DFT results

* CaTi2Te5 (P2/c): r2SCAN ΔHf -1.04 eV per atom
* TiO4C (No. 19): r2SCAN+rVV10 ΔHf -2.35 eV per atom